Computed values

1. Zn at the Σ17 (530)[001] symmetric tilt grain boundary in bcc Mo, one solute atom per 0.87 nm²: RPBE (remark: only its sign in r2SCAN was checked against measurements) ΔW$_{sep}$ per solute atom (Rice-Wang), solute at the most stable site of either fracture surface, negative for embrittlement -1.33 eV
2. the gas-phase reaction Hf(CH3)2Cp2 → Hf(cyclo[CCHCHCHCH])(CH3)Cp + CH4: RPBE//PBE0-D3(BJ) (remark: not checked against measurements) 298 K enthalpy of reaction 168.6 kJ/mol
3. polar o-ZrO$_2$ with 6.25% of the cations replaced by Ce, zero stress, single Zr$_{30}$Ce$_2$O$_{64}$ SQS, homogeneous polarization switching via Pbcm, O ions crossing the cation planes: r²SCAN+rVV10 mean displacement of the anion sublattice relative to the cation sublattice 0.720 Å, path-averaged dynamical charge of the anion -2.03 e
4. HfO$_2$ with the monoclinic P21/c structure, Bi acceptors on 12.5% of the cation sublattice, O-site vacancies (3.12%) providing charge compensation, stress-free, Hf$_{28}$Bi$_4$O$_{62}$ SQS supercell, one configuration: DFT-LDA (remark: not checked against measurements) shortest axis of the pseudocubic unit cell 5.136 Å, pseudocubic lattice parameter b$_{pc}$, with a$_{pc}$ ≤ b$_{pc}$ ≤ c$_{pc}$ 5.148 Å, longest cell edge in the pseudocubic setting 5.332 Å
5. clean tungsten (110) surface, reaction [S]* + HfCl4 → Cl* + [S]HfCl3* at a full inhibitor layer of benzenethiol (bound by PhSH → C6H5* + S* + ½ H2; 2.0 per nm²), 1.48 nm² surface unit cell: r²SCAN+rVV10 TS bond length of the reacting Hf–S pair 2.77 Å, TS bond length of the reacting Hf–Cl pair 3.38 Å, TS bond length of the reacting Cl–W pair 2.69 Å, TS bond length of the reacting S–W pair 2.44 Å
6. the reaction N(CH3)3* → CH3N(CH2)CH3* + H* on Al-terminated θ-CuAl2(001): rev-vdW-DF2 (remark: this method missed its lab check) activation energy from the adsorbed reactant 1.46 eV, transition-state level on the energy profile, with the gas-phase reactant as zero 0.48 eV
7. SiHMe3 adsorbed on α-cristobalite SiO2(101) with 4.9 Si-CH3 per nm², not dissociated, surface concentration 0.61E14 cm-2: r²SCAN+rVV10 shortest nonbonded C···H distance between adsorbate C and surface H 2.71 Å
8. Si2N2O (Cmc21), interstitial La, in the lowest form on its migration path: r2SCAN meta-GGA (remark: not checked against measurements) lowest diagonal component of the elastic dipole tensor in its principal axes, for charge state +3 and a Fermi level at the valence band edge (positive if it swells the crystal) -0.7 eV, elastic dipole P$_{mid}$ (intermediate eigenvalue, positive for outward expansion of the crystal), charge +3, E$_F$ = VBM 2.4 eV, largest principal value of the elastic dipole tensor in charge state +3 with the Fermi level at the VBM (positive for lattice expansion) 12.1 eV
9. single Ge-for-Mo substitution 4.6 Å deep in the Mo/Si-terminated (110) slab of tetragonal MoSi$_2$: rev-vdW-DF2 Ge height above the topmost atoms of the clean surface -4.06 Å, deviation of the germanium atom from the regular lattice position 0.50 Å, d$_{min}$(Ge–Si) 2.55 Å, d$_{min}$(Ge–Mo) 2.86 Å, Bader charge on Ge -0.10 e, maximum displacement of the host atoms 0.35 Å
10. gaseous SeOF3, name: trifluorooxoselenium: ωB97X-D3(BJ) lowest integrated spin density on a single F atom (Hirshfeld partitioning) 0.03, maximum Hirshfeld spin population on a single F atom 0.23
11. gas-phase dissociation MoO2(Me-amd)⁺ → MoO(Me-amd) + O⁺, Me-amd: N,N'-dimethylacetamidinato: ωB97M-V//ωB97X-D3(BJ) (remark: not checked against measurements) E$_{diss}$ at 0 K 13.14 eV
12. H$_2$O* dissociation into OH* and H* on Al-terminated RuAl(100) with 20.5 preadsorbed O atoms per nm², 1.07 nm² surface supercell: harmonic transition-state theory on rev-vdW-DF2 (remark: this method missed its lab check on clean surfaces' barriers; the surface itself rearranges; the layer has a lower arrangement that the search missed; the barrier may be too high, as the path starts above the reactants' lowest state; the layer rearranges into a higher form than its reference, and a lower one may exist; may include a further rebuilding of the surface) log10(k$_f$/s⁻¹) at 200 °C -8.4, log10(k$_f$/s⁻¹) at 300 °C -4.6, log10(k$_f$/s⁻¹) at 400 °C -1.9
13. Co at the (11-24)[1-100] symmetric tilt grain boundary in hcp Ru, dopant on Ru site, 1.55 dopant atoms/nm²: r²SCAN + Landauer transport (remark: this method missed its lab check on pure metals' clean boundaries; what a magnetic solute adds depends strongly on the functional; the functionals differ on the solute's moment; may not be converged) RA_doped − RA_clean 0.017 fΩ m², area-normalized resistance 0.759 fΩ m², mean probability of electron backscattering at the interface 57.2 %, Landauer–Büttiker conductance per unit area 0.7540 ×10¹⁵ S/m²
14. diamond cubic Si (Fd-3m), interstitial Mo: DD-RSH-CAM (remark: a lower state may be missing; this method missed its lab check on levels) zero-phonon line for electron capture in charge state +1 0.79 eV, lattice reorganization energy λ (e⁻ capture, initial q = +1) 0.09 eV, mean phonon energy of the q → q − 1 electron-capture transition with q = +1 37 meV, lower bound on the HR factor for electron capture at charge +1 2.4, classical barrier for nonradiative electron capture in the +1 charge state 1.38 eV, emission maximum assuming radiative electron capture by a center of charge +1 0.70 eV
15. amorphous phase of In-Ga-Zn-O with 5:1:6 cation stoichiometry, O atom (bonded to 1 Ga and 3 Zn; 2.48 Å from the defect) at an O vacancy (charge +2; the missing O was bonded to 2 In and 1 Ga; nearest metals In at 2.2 Å, Ga at 2.5 Å, Zn at 3.2 Å, Zn at 3.3 Å and In at 3.3 Å): r2SCAN meta-GGA (remark: such values missed their lab check; a learned potential made the glass; includes a lasting rearrangement of the glass) ¹⁷O C_Q 3.72 MHz, asymmetry parameter of the nuclear quadrupole interaction 0.36
16. clean m-HfO$_2$(-111) surface with an adsorbed Bi_4 cluster, lowest-lying isomer found, unreacted with the support: HSE06+D3(BJ)//r²SCAN+rVV10 (remark: the same calculation in r2SCAN+rVV10 missed its lab check) energy per atom to break the cluster up completely into isolated adatoms on the surface 1.33 eV, average energy per atom needed to remove all atoms of the cluster from the surface to vacuum as free atoms 2.50 eV, splitting energy into 2-atom + 2-atom adsorbed clusters 1.89 eV